First-principles data

| crystal | space group | system | functional | remark | result |
|---|---|---|---|---|---|
| Ru7B3 | P63mc | N substituting for B, 1 in 12 | HSE | - | density of states within about 0.4 eV of the Fermi energy 0.614 states/eV per atom |
| Rh2Pt | I4/mmm, no. 139 | neutral Rh vacancy defect (Vac(Rh)), Pt-rich limit, 27-atom supercell | r²SCAN | - | energy of formation 1.4 eV |
| Ru2BiO6 | P-31m, no. 162 | neutral Bi self-interstitial (Bi(i)), 27-atom supercell | r²SCAN | - | maximum host-atom displacement 2.163 Å |
| Ag2Cu7Al3(010) | Imm2, no. 44 | t_film = 16.6 Å | DFT-LDA | - | E_vac − E_F 4.7 eV |
| MgAg2SnTeSe3 | Cm, no. 8 | - | SevenNet-l3i5 (machine-learned potential) | - | Hill shear modulus 11.84 GPa; Hill-averaged Young's modulus 32.42 GPa; ω_max(Γ) of the simulation cell 252.0 cm^-1; ΔE_mix vs. I-42m MgAg2SnTe4 and I-42m MgAg2SnSe4 7.067 meV/atom; polycrystalline Poisson's ratio ν (Hill average) 0.369; longitudinal wave speed c_L in a polycrystal 3.369 km/s |
| Cu2Ga4S6IBr | P1, no. 1 | - | r²SCAN | - | ΔE_mix vs. Cm CuGa2S3Br and Cm CuGa2S3I -0.572 meV/atom |
| Sc3GaO6 | R-3, no. 148 | Ge on the Ga site (Ge(Ga)) (site 1 of 2), 1 out of 4 | M05 | - | theoretical HOMO-LUMO energy gap ΔE_HL 0.000 eV |
| Bi5Se8(001) | F-43m, no. 216 | t_film = 11.9 Å | HSE | doubtful: it includes the strain energy of another functional's geometry | specific surface energy 0.1 J m⁻² |
| Rh2MoWO10 | Pmm2, no. 25 | - | GGA-PBEsol | doubtful: the cell and its end members may not have kept one structure | ΔE_mix vs. Pmma RhMoO5 and Pmma RhWO5 -1.195 meV/atom |
| Fe2Al(001) | I41/amd, no. 141 | t_film = 11.2 Å | GGA-PBEsol | - | E_vac − E_F 4.5 eV |
| Pd2Ni2Zn3 | R-3m | (10-11) surface, 10.5 Å film | HSEsol | - | E_vac − E_F 4.1 eV |
| Ba8AuN2 | P-1, no. 2 | C on the N site (C(N)), 1 out of 6 | AM05 | doubtful: it includes the strain energy of another functional's geometry | substitution energy E_sub 3.5 eV |
| AgAlSiTe3Se | P1 | - | MACE-MPA-0 (machine-learned potential) | - | bulk modulus 29 GPa |
| YPt5Pd2 | Pbam | Cu substituting for Pd, 1 in 8 | optB88-vdW | - | density of states within about 0.4 eV of the Fermi energy 0.991 states/eV per atom |
| gadolinium pyrogermanate(110) | C2/m, no. 12 | t_film = 11.1 Å | r2SCAN+SOC | - | net magnetic moment μ 1.3 μB/atom |
| MnRuNiAl(110) | F-43m, no. 216 | t_film = 6.2 Å | r²SCAN | - | average nearest-neighbor distance 2.487 Å; height difference between the highest and lowest nuclei in the film 4.265 Å; shortest interatomic contact 2.416 Å |
| Mg8Ag2In | Imm2 | (010) surface, 7.1 Å film | WC | doubtful: it includes the strain energy of another functional's geometry | specific surface energy 0.8 J m⁻² |
| In3Al2Sb5(100) | Imm2, no. 44 | t_film = 4.5 Å | GGA-PBEsol | - | E_vac − E_VBM 4.9 eV |
| Mg3Hf3Zr | P63/m, no. 176 | neutral Hf self-interstitial (Hf(i)), 28-atom supercell | r2SCAN+SOC | - | density of states within about 0.4 eV of the Fermi energy 0.716 states/eV per atom |
| Pd6Au2Ag | C2/m | (100) surface, 8.4 Å film | HSE12s | doubtful: it includes the strain energy of another functional's geometry | specific surface energy 1.4 J m⁻² |
| Ti3Se4 | P63/m | Al substituting for Ti, 1 in 12 | r²SCAN | - | substitution energy E_sub 2.0 eV |
| two-layer pseudowollastonite (calcium metasilicate) | C2/c, no. 15 | Bi on the Si site (Bi(Si)) (site 1 of 2), 1 out of 6 | GGA-PBEsol | - | net magnetic moment of the simulation cell (spin only) 1 μB; largest atomic spin magnetic moment 0.355 μB |
| PdAu14In | Amm2, no. 38 | - | GGA-PBEsol | - | density of states within about 0.4 eV of the Fermi energy 0.292 states/eV per atom |
| lithium hafnium chloride | - | Br on the Cl site (Br(Cl)) in a sheet, 1 out of 24 | HSE | - | theoretical largest E_g near the Fermi energy 5.356 eV; theoretical HOMO-LUMO energy gap ΔE_HL 5.356 eV |